Relaxed structures from a DFT study of the gas-phase ligand exchange TaHF4 + BH3 → TaH2F3 + BH2F

They can include metastable forms and fragments. Learned potentials proposed many of the starting structures.

The reactants' complex (1 B, 4 F, 4 H and 1 Ta atoms, singlet), relaxed in ωB97X-D3(BJ):
10
pbc="F F F"
Ta 0.058 -0.815 0.308
F 0.117 -0.261 2.084
F 1.647 -1.164 -0.597
F -1.564 -1.334 -0.442
F 0.184 -2.563 0.966
H 0.939 1.066 0.177
B -0.093 1.297 -0.49
H -0.089 0.407 -1.369
H -1.026 0.962 0.273
H -0.173 2.404 -0.91

An intermediate (1 B, 4 F, 4 H and 1 Ta atoms, singlet), relaxed in ωB97X-D3(BJ):
10
pbc="F F F"
Ta -0.074 -0.418 0.957
F -0.21 -1.156 2.66
F 1.182 0.817 -0.148
F -0.683 1.226 1.582
F 1.202 -1.684 0.47
H -1.552 -1.197 0.487
B 0.261 0.693 -1.356
H -0.662 -0.097 -0.866
H 0.809 0.073 -2.219
H -0.273 1.742 -1.566
